Calculated properties

We ran PET-MAD-S 1.6 (machine-learned potential) on monoclinic Se6SrW2 (No. 12) and found that its lowest zone-centre optic mode frequency (negative when imaginary) is 55.60 cm^-1.
We ran PET-OMat-S (machine-learned potential) on WIr7 (Fm-3m) and found that its lowest zone-centre optic mode frequency (negative when imaginary) is 88.52 cm^-1.
We ran PET-OMat-S (machine-learned potential) on monoclinic Mo2Nb3W6 (No. 12) and found that its lowest zone-centre optic mode frequency (negative when imaginary) is 59.73 cm^-1.
We ran PET-MAD-S 1.6 (machine-learned potential) on In3BN2As2 (Pmm2) and found that its lowest zone-centre optic mode frequency (negative when imaginary) is -66.25 cm^-1.